Computed values

Task: estimate the Quantum ESPRESSO (PBE) result for 10 µm of 3C-SiC, doped to 2e16 cm⁻³.
Answer: electrical breakdown voltage 216 V, e⁻ drift velocity at breakdown 1.42 10⁷ cm/s and minimum hole energy for impact ionisation 2.62 eV

Task: estimate the DFT-HSE06 result for zinc aluminum telluride (Pc, #7).
Answer: calculated smallest direct gap 2.52 eV

Q: What does our DFT code (PBEsol) give for Si: the Si(001) surface with 1 C, 2 F and 1 H added, and 1 Si removed, structure bbf8d9?
A: The energy difference ΔE with respect to the starting configuration is 0.06 eV.

Task: estimate the r2SCAN+rVV10 result for ScPb intermetallic (Fm-3m, #225).
Answer: atomic volume 26 A^3/atom

Task: estimate the HSE (25% exact exchange in Si, 33% in Ge) defect energies with mass action result for Ge, doped with 10^19.9 cm⁻³ Ga, grown at 850 °C (remark: an upper limit).
Answer: log₁₀ of the concentration of compensating charges in cm⁻³ 12

Task: estimate the DFT-r2SCAN result for calcium iridium silicide (Ca₂Ir₂Si) (C2/c, #15).
Answer: density 8.11 g/cc, energy above the convex hull of competing phases -87 meV/atom, cohesion energy 5.42 eV atom⁻¹ and DOS at the Fermi level 0.23 per eV per atom

Task: estimate the the study of a defect (r2SCAN, against HSE06's band edges) result for interstitial H in Cu2AlRhO4 (R-3m).
Answer: ΔEf of the defect at midgap under optimal growth conditions for its formation 1.75 eV and formation energy of interstitial H⁺ with the Fermi level at the valence band maximum 0.38 eV

Task: estimate the r2SCAN+rVV10 result for B2 uranium monobismuthide.
Answer: heat of formation -0.3 eV atom⁻¹
In the lab, UBi (Fm-3m) shows a formation enthalpy of -73.6 kJ/mol (298 K).